DFT results

With r2SCAN on HSE06 geometries, we obtain for the As$_{\mathrm{O}}$ defect in monoclinic zirconium(IV) oxide (space group P2$_{1}$/c, no. 14) (charge 0, spin 1/2, on the O site with 3 Zr at a mean 2.09 Å, about C1 symmetry, nucleus: Zr with 6 O at 2.07 to 2.29 Å and 1 As at 2.53 Å, 2.53 Å from the atom with the most spin) (remark: this charge is never the stable one) a C$_{Q}$(⁹¹Zr) of 33.8 MHz and a Voronoi atomic spin population ρ of 0.077 electrons.